monoclinic CaB2O4 (space group Cc, monoclinic) | r2SCAN+SOC | r2SCAN gap with the coupling: 6.66 eV
monoclinic Rb2KTlCl4 (space group P2/m, monoclinic) | r2SCAN+SOC | r2SCAN gap with the coupling: 4.22 eV
monoclinic AgZnBr3 (space group C2/m, monoclinic) | r2SCAN+SOC | r2SCAN gap with the coupling: 2.31 eV
monoclinic C8H10O8 (space group P21/c, monoclinic) | r2SCAN+SOC | r2SCAN gap with the coupling: 2.23 eV
monoclinic LiCe2Ag3S6 (space group C2/m, monoclinic) | r2SCAN+SOC | r2SCAN gap with the coupling: 0.45 eV
Cs2RbLuF6 (space group Fm-3m) | r2SCAN+SOC | r2SCAN gap with the coupling: 5.31 eV
cubic Cs4CaCd3Cl12 (space group Im-3m, cubic) | r2SCAN+SOC | r2SCAN gap with the coupling: 3.43 eV
orthorhombic CsAu2SbSe4 (space group I222, orthorhombic) | r2SCAN+SOC | r2SCAN gap with the coupling: 1.04 eV
orthorhombic C5H4ClNO (space group Fdd2, orthorhombic) | r2SCAN+SOC | r2SCAN gap with the coupling: 3.42 eV
orthorhombic Cs2NiAs2 (space group Cmcm, orthorhombic) | r2SCAN+SOC | r2SCAN gap with the coupling: 0.56 eV
trigonal Mo(PO4)2 (space group P-3m1, trigonal) | r2SCAN+SOC | r2SCAN gap with the coupling: 1.37 eV
tetragonal RbTlMgF4 (space group I4mm, tetragonal) | r2SCAN+SOC | r2SCAN gap with the coupling: 4.36 eV
C3H4N3ORbS3 (space group P-1) | r2SCAN+SOC | r2SCAN gap with the coupling: 2.47 eV
Cs2O (space group P-3m1) | r2SCAN+SOC | r2SCAN gap with the coupling: 1.53 eV; vs expt.: Cs2O (R-3m): band gap = 2.0 eV (approximate)
orthorhombic Rb3NaTe2 (space group Ibam, orthorhombic) | r2SCAN+SOC | r2SCAN gap with the coupling: 2.23 eV
monoclinic K2SrCu2Cl6 (space group C2/m, monoclinic) | r2SCAN+SOC | r2SCAN gap with the coupling: 2.71 eV
monoclinic RbK3Zn2Pb2 (space group Pm, monoclinic) | r2SCAN+SOC | r2SCAN gap with the coupling: 0.47 eV
rhombohedral Y2SnAt2 (space group R-3m, rhombohedral) | r2SCAN+SOC | r2SCAN gap with the coupling: 0.00 eV
rhombohedral Li4BaAs2 (space group R-3m, rhombohedral) | r2SCAN+SOC | r2SCAN gap with the coupling: 0.93 eV
tetragonal Ba4SiAs4 (space group P42/nmc, tetragonal) | r2SCAN+SOC | r2SCAN gap with the coupling: 0.50 eV
monoclinic C4H10Bi (space group P21/c, monoclinic) | r2SCAN+SOC | r2SCAN gap with the coupling: 2.49 eV
CsSrTaO4 (space group P21/m) | r2SCAN+SOC | r2SCAN gap with the coupling: 4.69 eV
trigonal RbKZn2Sb2 (space group P-3m1, trigonal) | r2SCAN+SOC | r2SCAN gap with the coupling: 0.84 eV
monoclinic C12H4Br4O2 (space group P21/c, monoclinic) | r2SCAN+SOC | r2SCAN gap with the coupling: 1.04 eV
triclinic AlHI (space group P-1, triclinic) | r2SCAN+SOC | r2SCAN gap with the coupling: 2.50 eV
Cs3RbK4Cl8 (space group R-3m) | r2SCAN+SOC | r2SCAN gap with the coupling: 5.59 eV
rhombohedral Ag7Hf6F31 (space group R-3, rhombohedral) | r2SCAN+SOC | r2SCAN gap with the coupling: 3.15 eV
orthorhombic SrP6N12H4 (space group Fmm2, orthorhombic) | r2SCAN+SOC | r2SCAN gap with the coupling: 5.10 eV
orthorhombic Sr3AsN (space group Pnma, orthorhombic) | r2SCAN+SOC | r2SCAN gap with the coupling: 1.14 eV
monoclinic C16H17N (space group P21, monoclinic) | r2SCAN+SOC | r2SCAN gap with the coupling: 4.14 eV
orthorhombic Ca4AsNTe (space group Cmcm, orthorhombic) | r2SCAN+SOC | r2SCAN gap with the coupling: 0.99 eV
monoclinic Al2Se2ICl (space group Cm, monoclinic) | r2SCAN+SOC | r2SCAN gap with the coupling: 2.30 eV